{"formula": "FePd3", "sg": "I4/mmm", "xc": "r²SCAN", "surface energy of the most stable facet and termination [J m-2]": 1.59, "work function of the most stable termination of the lowest-energy surface [eV]": 4.84}
{"formula": "cadmium hydroxide fluoride", "sg": "R3m", "xc": "r2SCAN+rVV10", "mean atomic volume [Å^3/atom]": 13}
{"formula": "CsLaTa2O7", "sg": "Pmc2_1", "xc": "HSE06", "calculated minimum direct band gap [eV]": 4.15, "calculated energy gap including spin-orbit interaction [eV]": 4.15, "volumetric mass density [g/cc]": 7.13, "energy above the convex hull of competing phases [meV atom⁻¹]": 3}
{"formula": "Ga4Sb3Se4", "sg": "P312", "xc": "the study of doping limits (r2SCAN+rVV10, against HSE06's band edges)", "Fermi-level limit for hole doping, measured upward from the top of the valence band [eV]": -1.34, "n-type doping limit below the conduction band minimum [eV]": 0.08}
{"formula": "Zr4ON", "sg": "I4_1md", "case": "neutral vacancy on the N sublattice, N-rich", "xc": "r²SCAN", "E_form [eV]": 3.9}
{"formula": "SrSnS2", "sg": "R-3m", "xc": "r2SCAN+rVV10", "B_0 [GPa]": 58}
{"formula": "NaIrS2", "sg": "P-3m1", "xc": "r²SCAN", "G [GPa]": 44, "Young's modulus of elasticity [GPa]": 113}
{"formula": "Pt5Ge2", "sg": "C2/c", "xc": "r²SCAN", "B_0 [GPa]": 193}
{"formula": "Cs24Sn7As2Te22Se", "sg": "P1", "case": "NM calculation", "xc": "HSEsol", "calculated energy band gap [eV]": 1.1}
{"formula": "magnesium hafnate", "sg": "Pnma", "xc": "HSE06", "calculated minimum direct band gap [eV]": 6.09, "calculated energy gap including spin-orbit interaction [eV]": 6.08}
{"formula": "(1 0 0) KBaRh3PtBi4 surface", "sg": "P-1", "xc": "r2SCAN+rVV10", "workfunction [eV]": 3.7}
{"formula": "Ag6GaGe", "sg": "P-6m2", "xc": "r²SCAN", "B_0 [GPa]": 96}
{"formula": "CaW4Ru45Os6", "sg": "P-6m2", "xc": "r²SCAN", "G [GPa]": 184, "Young's modulus of elasticity [GPa]": 465}
{"formula": "(0001) Ga3Mo6N4 surface", "sg": "P-6m2", "xc": "the study of adsorption in HSE06+D4 (starting from r2SCAN's structures)", "HSE06-D4 adsorption energy of CO [eV]": -0.78}
{"formula": "Gd2Mn2O7", "sg": "Fd-3m", "xc": "r²SCAN", "volumetric mass density [g/cc]": 7.15, "energy above the convex hull of competing phases [meV atom⁻¹]": -40, "E_coh per atom [eV per atom]": 6.00}
{"formula": "ordered Rb0.25Na0.5Li0.25ScO2", "sg": "R3m", "xc": "HSE06", "magnetization M [μB per atom]": 0.0}
{"formula": "Li3CuCd6", "sg": "P2_1/m", "xc": "r2SCAN+rVV10", "B_0 [GPa]": 53}
{"formula": "AlReO4", "sg": "C2/m", "xc": "r2SCANh", "mean atomic volume [Å^3/atom]": 10}
{"formula": "(1 1 0) B2 CoGa surface", "case": "slab: large", "xc": "r²SCAN", "r2SCAN E_ad(COOH) [eV]": -1.03, "r2SCAN E_ad(HCOO) [eV]": -1.51, "ΔE_ad(COOH) − ΔE_ad(HCOO) from DFT with r²SCAN [eV]": 0.47}
{"formula": "(11-22) zinc titanium nitride surface", "sg": "P3m1", "xc": "r2SCAN+rVV10", "γ_surf [J m-2]": 1.9}
{"formula": "ordered Mg0.5Zn0.5BeSe2", "sg": "Pc", "xc": "r²SCAN", "magnetization M [μB per atom]": 0.0}
{"formula": "CdAl3SiP5", "sg": "P2_1", "xc": "HSE06", "calculated minimum direct band gap [eV]": 2.57, "calculated energy gap including spin-orbit interaction [eV]": 2.53}
{"formula": "Na2PtCuAl4Ge2", "sg": "I4/mmm", "xc": "r²SCAN", "direction-averaged CLTE at room temperature (full QHA with r2SCAN) [ppm/°C]": 21.5, "r²SCAN fraction of the positive part of CTE(300 K) compensated by modes with γ_i < 0 [%]": 0.00}
{"formula": "Ba3H2Si2O6", "sg": "Pmn2_1", "xc": "HSE06", "calculated energy band gap [eV]": 6.5}